DFT results

r2SCAN predicts that Na₂CdSnSe₄ (I4̄, #82) has a m_h* (harmonic average over directions) of 0.578 m_e and a maximum zone-centre vibrational frequency of the computational cell of 235.3 cm-1.
PET-OMAD-S (machine-learned potential) gives rock-salt titanium nitride an arithmetic mean of the Voigt and Reuss shear moduli of 166.3 GPa, an E_Hill of 417.1 GPa, an elastic stiffness constant C11 of 594.8 GPa, an elastic stiffness constant C12 of 126.8 GPa, an elastic stiffness constant C44 of 131.9 GPa and a Poisson's ratio ν_H in the Hill approximation of 0.254. When it is measured, the shear modulus is 173 GPa (Brillouin scattering), the Young's modulus is 440 GPa, the C11 is 631 GPa (cubic), the C12 is 165 GPa (cubic), the C44 is 170 GPa (cubic) and the Poisson's ratio is 0.25.
PBEsol+SOC predicts that zircon-type hafnium silicate (+1.5% uniaxial strain along [001]) has a calculated electronic band gap of 5.3 eV. Measurements on unstrained HfSiO4 (amorphous) find a band gap of 6.0 eV.
PBEsol gives W₂PtNi (Pmm2, #25) a cell volume per atom of 14 Å³ per atom.
r2SCAN+D3(BJ)-ATM predicts that Ba₄SeS₅ (Cm, #8) has a lowest ω_opt(Γ) (< 0 if imaginary) of 45.53 cm-1, a mean high-frequency relative permittivity of 5.626 and a long-wavelength index of refraction (isotropic average) of 2.372.
vdW-DF2 predicts that Sr₂CoIrIn₄ (Amm2, #38) (remark: doubtful: it relaxed to a cell whose proportions differ from the given one's by over 8%) has a DOS near E_F (about ±0.2 eV) of 0.690 states/eV per atom.
r2SCAN+rVV10 predicts that BaFeAsO₆ (P312, #149) (on the lattice of BaRuAsO6) has a net magnetic moment μ of 0.3 μB per atom.
PBEsol gives Mg₂Cd₃S₃Te₂ (R3m, #160) (-1.6% uniaxial strain along [11-20]) a strain energy of 1.022 meV/atom and an applied uniaxial stress (σ > 0 for tension) of -0.747 GPa.
HSEsol predicts that Ta5VC6 (P-3m1) has a DOS near E_F (about ±0.4 eV) of 0.284 states/eV per atom.
r2SCAN+D3(BJ) predicts that MgY2SnO6 (R-3) has an electron band mass of 0.46 m_e.
PBEsol predicts that RhCu₂Ga (P4/mmm, #123) has a lowest ω_opt(Γ) (< 0 if imaginary) of 144.2 cm-1, a basal-plane ρ_e-ph at room temperature of 8.650 μΩ-cm, a phonon contribution to the c-axis resistivity at room temperature of 17.95 μΩ-cm, a total EPC strength λ of 0.213 and an electron mean free path at room temperature of 15.98 nm.
r2SCAN predicts that Ca₂LaTaO₆ (R3̄, #148) (+1.6% biaxial strain in the (0001) plane, other dimensions held) has a strain energy of 8.001 meV/atom and an average in-plane normal stress (+ tensile, − compressive) of 5.306 GPa.
PET-MAD-S 1.6 (machine-learned potential) gives magnesium sesquicarbide (C2/m, #12) (+1.5% biaxial strain in the (100) plane) a lowest ω_opt(Γ) (< 0 if imaginary) of 211.0 cm-1.
HSE06 predicts that HfTi₂Ru₃ (P4/mmm, #123) has a lowest ω_opt(Γ) (< 0 if imaginary) of 98.68 cm-1.
PBEsol gives Cd₂HgS₂Te (P3m1, #156) a lowest ω_opt(Γ) (< 0 if imaginary) of 21.29 cm-1.
LDA gives Mg2CuPt3Zn6 (Imm2) (remark: doubtful: it includes the strain energy of another functional's geometry) a formation energy of -0.4 eV atom⁻¹.
r2SCAN gives scandium(III) sulfide (C2/m, #12) (-1.5% uniaxial strain along [010]) a cell volume per atom of 21 Å³ per atom.
HSE06 gives zinc tantalate (C2/m, #12) (remark: doubtful: it includes the strain energy of another functional's geometry) a formation energy of -2.6 eV atom⁻¹.
SCAN gives SnGe5Si2 (Pmm2) (remark: doubtful: the gap is so narrow that the bands may be crossed or inverted) a calculated lowest direct bandgap of 0.383 eV.
HSE06 predicts that ZrSeTe (C2/m) (remark: doubtful) has a calculated electronic band gap of 0.2 eV.
PBEsol+DMFT predicts that Heusler MnCo₂Si (+0.5% biaxial strain in the (001) plane) has a maximum long-time d-shell magnetic moment in the paramagnetic phase of 3.302 Bohr magnetons and a largest instantaneous d-shell moment m_inst of 3.503 Bohr magnetons.
PBEsol gives YTaSb (P4/nmm, #129) (on the lattice of YHfSb) a basal-plane ρ_e-ph at room temperature of 27.50 μΩ-cm, a phonon contribution to the c-axis resistivity at room temperature of 57.16 μΩ-cm, a total EPC strength λ of 0.308 and an electron mean free path at room temperature of 6.012 nm.
HISS+SOC predicts that BeZn₃Te₄ (R3m, #160) has a calculated lowest direct bandgap of 2.661 eV.
OFR2 predicts that CrSbF6 (R-3) (+3% shear strain between [1-100] and [0001]) has a net magnetic moment μ of 0.4 μB per atom.
WC gives K₂NaAuO (P4/mmm, #123) a m_h* (harmonic average over directions) of 1.589 m_e.
PBEsol predicts that Zr2Nb2CN (P3m1) has a cell volume per atom of 15 Å³ per atom.
rVV10 predicts that Ti4C2SbTe (P-6m2) has a formation energy of -0.7 eV atom⁻¹.
rigid-ion Morse (force field) gives brookite titanium dioxide (Pbca, #61) (+6.75% shear strain between [100] and [001]) a strain energy of 17.78 meV/atom and a shear stress τ of 7.758 GPa.
HSE06 predicts that ScIrCoGa (F4̄3m, #216) has a formation energy of -0.7 eV atom⁻¹.
SG4 predicts that LiCd2GaS4 (I-42m) has a mean high-frequency relative permittivity of 5.473, a long-wavelength index of refraction (isotropic average) of 2.339 and a n_e − n_o of 0.042.
PBEsol predicts that MgLi₂SbS₄ (I4̄2m, #121) has a formation energy of -0.9 eV atom⁻¹.
PBEsol predicts that Ga₂Ge (C2/m, #12) (remark: doubtful: the cells may differ in a second way, such as a distortion that only some of them made, so their differences needn't come from the stated change) has a DOS near E_F (about ±0.2 eV) of 0.417 states/eV per atom, a Fermi-surface average of v_F of 11.93 10⁵ m/s, a direction-averaged Drude plasma frequency of 11.11 eV and a ρ_0λ averaged over transport directions of 5.918 10⁻¹⁶ Ω m².